Simulation summary

## La2Ru4SiGe3N2 (Amm2)
r2SCAN meta-GGA results
remark: doubtful: the cell and its end members may not have kept one structure
alloy formation enthalpy from the I4/mmm parent compounds LaRu2Si2N and LaRu2Ge2N: 0.488 meV atom⁻¹

## LaRu2SiGeN (I4mm)
PET-OMat-S (machine-learned potential) results
remark: doubtful: the cell and its end members may not have kept one structure
alloy formation enthalpy from the I4/mmm parent compounds LaRu2Si2N and LaRu2Ge2N: 1.831 meV atom⁻¹